DFT results

Crystal, Symmetry, Theory, Hill-averaged shear modulus GH [GPa], Hill Young's modulus EH [GPa], ν_VRH, Polycrystalline longitudinal elastic wave velocity vl [km/s], vt (polycrystal) [km/s], θD^el [K]
orthorhombic ZnGa2SnN4, Pmm2, MACE-MPA-0 (machine-learned potential), 74.37, 190.2, 0.278, 6.290, 3.486, 493.3